Computed values

Calculations on Nb on Ru's site at the prismatic ⟨a⟩ edge dislocation in Ru (P63/mmc) (Burgers vector 1/3⟨11-20⟩, line along [0001], glide plane (1-100), one defect per 8.5 Å of line) with PBEsol yield a nearest-neighbor distance of Nb in the bulk of 2.66 Å and a Lowdin charge of Nb, bulk of 0.15 e.